Formula  System  Theory  Formed C-C bond length in the final state (FS) [Å]  d_C-Si (new bond, final state) [Å]
H-precovered 4H-SiC(0001) surface with bilayer steps, bare only where the reaction needs open sites  reaction C2H4(g) → C2H4* (addition to dangling bonds; one C atom bonds to each site) at an atom of a step's edge and a top atom bonded to it (bare C and bare Si), 2.62 nm² supercell  r2SCAN+rVV10  1.59  1.88